* fcc Cu(110) slab, 9.0 Å thick: DFT-PBEsol work function Φ 4.46 eV [measured: work function 4.5 eV (single crystal, (110) face, angle-resolved photoemission)]
* Pt3CrSe8 (space group P2/m, no. 10), isolated sheet, 1 monolayer: rev-vdW-DF2 work function Φ 5.54 eV
* NiFe3B2(110) slab (space group Fmm2, no. 42), 7.2 Å thick: DFT-PBEsol work function Φ 4.54 eV
* L11 CuPt(11-20) slab, 8.2 Å thick: DFT-PBE work function Φ 4.92 eV
* AgMo2KC2(11-20) slab (space group P-6m2, no. 187), 7.8 Å thick: DFT-PBEsol work function Φ 2.92 eV
* SnCuAg2(100) slab (space group Pmn2_1, no. 31), 9.2 Å thick: optB88-vdW work function Φ 4.56 eV
* TaSiC2, slab model of the (11-20) surface, ≈10-Å-thick layer with the outermost Ta substituted by Zr, indices in the ordered crystal's lattice basis: r²SCAN+SOC work function Φ 2.92 eV
* ordered Hf0.5Zr0.5(10-10) slab (space group R-3m, no. 166), 6.4 Å thick: vdW-DF-cx work function Φ 3.79 eV
* AlB2-type TiB2(11-20) slab, 7.5 Å thick: DFT-PBE work function Φ 4.64 eV [measured: TiB2 (P6/mmm): work function 4.19 eV]
* ordered W0.2Mo0.8(010) slab (space group Fmmm, no. 69), 6.7 Å thick: DFT-PBE work function Φ 4.47 eV
* Bi2Sb2Se3Te3, I on the Te site (site 2 of 3) in a sheet, on 1 of 6 sublattice sites: HSEsol (remark: doubtful) work function Φ 4.77 eV
* InAlSe2Te (space group Cm), sheet, 1 layer: PBE+D3(BJ) (remark: doubtful) work function Φ 5.25 eV
* ordered SnS0.5Se0.5(11-20) slab (space group R-3m, no. 166), 10.5 Å thick: DFT (LDA) work function Φ 4.50 eV
* TaHfS2Te2, neutral missing Hf atom in a sheet, 36-atom supercell: DFT-PBE work function Φ 4.86 eV
* HfSnS2Se2 (space group P2/m), sheet, 3 layers: r²SCAN+rVV10 work function Φ 6.33 eV
* hexagonal Pd2Ge(10-10) slab, 11.5 Å thick: DFT (LDA) work function Φ 5.05 eV
* WNb(010) slab (space group Cmmm, no. 65), 6.7 Å thick: DFT-r2SCAN work function Φ 4.78 eV
* SnAuCu(001) slab (space group I4/mmm, no. 139), 19.2 Å thick: DFT-r2SCAN work function Φ 4.65 eV
* Sn2GeS2Se3Te, isolated sheet: DFT-PBE (remark: doubtful) work function Φ 5.35 eV
* Ga3Ti, slab model of the (100) surface, with a thickness of about 8 Å: DFT-r2SCAN work function Φ 4.48 eV
* WC-type NbN(11-20) slab, 5.9 Å thick: PBE+SOC work function Φ 3.63 eV [measured: NbN (phase not stated): work function 3.92 eV]
* Ni3In2Bi2 (space group C2/m), (001) surface, 10.2 Å film: DFT-PBEsol work function Φ 3.97 eV
* TiS2 (space group P-3m1, no. 164), isolated sheet, N = 4 layers: PBE+D3(BJ) work function Φ 5.83 eV
* MnPSe3, isolated sheet: DFT-PBEsol work function Φ 4.78 eV